DFT results

| Formula | Case | Method | Result |
|---|---|---|---|
| the product complex of the gas-phase ligand exchange TiH2CpCl + SiH4 → TiH3Cp + SiH3Cl | singlet | ωB97X-D3(BJ) | distance between the Ti and Cl atoms whose bond is broken in the reaction 4.10 Å; MBO of the Ti–Cl bond that breaks in the reaction 0.04; distance between the Si and H atoms whose bond is broken in the reaction 1.77 Å; MBO of the Si–H bond that breaks in the reaction 0.44; r_Ti–H (bond formed during the reaction) 1.77 Å; Mayer bond order for the titanium–hydrogen bond established in the course of the reaction 0.48 |
| the reactant complex of the gas-phase ligand exchange Ti(N(CH3)2)2Cl2 + SiH3N(CH3)2 → Ti(N(CH3)2)3Cl + SiH3Cl | singlet | ωB97X-D3(BJ) | distance between the Ti and Cl atoms whose bond is broken in the reaction 2.31 Å; MBO of the Ti–Cl bond that breaks in the reaction 0.93; distance between the Si and N atoms whose bond is broken in the reaction 1.78 Å; MBO of the Si–N bond that breaks in the reaction 0.88; r_Ti–N (bond formed during the reaction) 2.44 Å; Mayer bond order for the titanium–nitrogen bond established in the course of the reaction 0.25 |